Calculated properties

crystal  system  theory  remark  result
ZrBr4 → Al(CH3)3 → H2 thermal ALD cycle for ZrAl3 on Al-terminated D0₂₃-ZrAl3(110)  doses: 10 Pa for 2 s then 100 Pa for 10 s then 100 Pa for 10 s, with 5 s purges  a mean-field microkinetic model on r2SCAN+rVV10//rev-vdW-DF2 (worse than guessing on published processes)  this model missed its lab check; saturation is unsure, as dense layers rebuild the surface; no growth of ZrAl3, with solid ZrH2 favoured; that may be false, as this functional puts deposition too far uphill  net growth per cycle (GPC) of Al at 100 °C -0.0096 atoms/nm²; net growth per cycle (GPC) of Zr at 100 °C 0.013 atoms/nm²
thermal ALD of Al3Ta on Al-terminated Al3Ta(110) from TaCp(CO)4, then Al(CH3CH(CH2)CH3)3  doses: 10 Pa for 2 s then 100 Pa for 10 s, with 5 s purges  a mean-field microkinetic model on rev-vdW-DF2 (worse than guessing on published processes)  this model missed its lab check; the model has no sink for the precursor's carbon, so any that stays limits growth; saturation is unsure, as dense layers rebuild the surface; the cycles deposit an excess of the co-reactant's metal, with solid Al4C3 favoured; the co-reactant alone keeps depositing its own metal; not yet steady  net growth per cycle (GPC) of Al at 300 °C 660 atoms/nm²
thermal ALD of NiAl on Al-terminated NiAl(100) from Ni(CH2CHCH2)2, then Al(CH3)2Cl, then H2  doses: 10 Pa for 2 s then 100 Pa for 10 s then 100 Pa for 10 s, with 5 s purges  a mean-field microkinetic model on r2SCAN+rVV10//rev-vdW-DF2 (worse than guessing on published processes)  this model missed its lab check; growth from the precursor alone may be false; the model has no sink for the precursor's carbon, so any that stays limits growth; no growth of NiAl, with solid C favoured; that may be false, as this functional puts deposition too far uphill  net growth per cycle (GPC) of Al at 200 °C 0.020 atoms/nm²; net growth per cycle (GPC) of Ni at 200 °C 0.00 atoms/nm²
thermal ALD of Ni2Al3 on Al-terminated Ni2Al3(10-11) from NiCp(NO), then AlCl3, then H2  doses: 10 Pa for 2 s then 100 Pa for 10 s then 100 Pa for 10 s, with 5 s purges  a mean-field microkinetic model on rev-vdW-DF2 (worse than guessing on published processes)  this model missed its lab check; growth from the precursor alone may be false; the model has no sink for the precursor's carbon, so any that stays limits growth; saturation is unsure, as dense layers rebuild the surface; no growth of Ni2Al3, with solid C favoured; that may be false, as this functional puts deposition too far uphill  net growth per cycle (GPC) of Al at 300 °C -0.012 atoms/nm²; net growth per cycle (GPC) of Ni at 300 °C -0.0077 atoms/nm²
thermal ALD of CuAl on Al/Cu-terminated η2-CuAl(001) (axes b < c < a) from [Cu(Me-amd)]2, then Al(N(CH3)2)3, then H2  doses: 10 Pa for 2 s then 100 Pa for 10 s then 100 Pa for 10 s, with 5 s purges, Me-amd: N,N'-dimethylacetamidinate  a mean-field microkinetic model on rev-vdW-DF2 (worse than guessing on published processes)  this model missed its lab check; growth from the precursor alone may be false; the precursor already loosens a ligand as it lands; the model has no sink for the precursor's carbon, so any that stays limits growth; by-products leave only because the model's crowding weakens their binding; self-limited growth, off the film's composition, with solid AlN favoured  net growth per cycle (GPC) of Al at 100 °C 0.068 atoms/nm²; net growth per cycle (GPC) of Cu at 100 °C 2.7 atoms/nm²
thermal ALD of CuAl2 on Al/Cu-terminated θ-CuAl2(101) from [Cu(Me-amd)]2, then Al(CH3)2Cl, then H2  doses: 10 Pa for 2 s then 100 Pa for 10 s then 100 Pa for 10 s, with 5 s purges, Me-amd: N,N'-dimethylacetamidinate  a mean-field microkinetic model on r2SCAN+rVV10//rev-vdW-DF2 (worse than guessing on published processes)  this model missed its lab check; growth from the precursor alone may be false; the precursor already loosens a ligand as it lands; the model has no sink for the precursor's carbon, so any that stays limits growth; saturation is unsure, as dense layers rebuild the surface; growth, with solid AlN favoured; the co-reactant alone keeps depositing its own metal; the cycles swing, perhaps falsely, and their mean is taken  net growth per cycle (GPC) of Al at 300 °C 3.2 atoms/nm²; net growth per cycle (GPC) of Cu at 300 °C 1.2 atoms/nm²